Calculated properties

| crystal | case | theory | remark | NQCC C_Q for ¹⁷O [MHz] |
|---|---|---|---|---|
| amorphous InGaZnO4 of low density (4.75 g/cm³) | O atom (bonded to 2 In and 1 Zn; 3.38 Å from the defect) at an O vacancy holding one H (charge +1; as H on metal; the missing O was bonded to 2 Ga and 1 Zn; nearest metals Zn at 2.0 Å, Ga at 2.5 Å, Ga at 3.3 Å, In at 3.6 Å and In at 3.7 Å) | HSE06 on r²SCAN geometries | such values missed their lab check; a learned potential made the glass; includes a lasting rearrangement of the glass | 5.47 |
| amorphous In-Zn oxide (In:Zn = 1:3) | O atom (bonded to 1 In and 3 Zn; 3.68 Å from the defect) at interstitial H (charge -1; as a hydroxyl; nearest metals Zn at 2.0 Å, Zn at 2.2 Å, Zn at 2.6 Å, In at 2.6 Å and Zn at 2.7 Å) | HSE06 on r²SCAN geometries | such values missed their lab check; a learned potential made the glass; it may ionize in a larger cell; metals trap two of the electrons, and in HSE06 such forms are almost never as stable as charge +1 | 3.27 |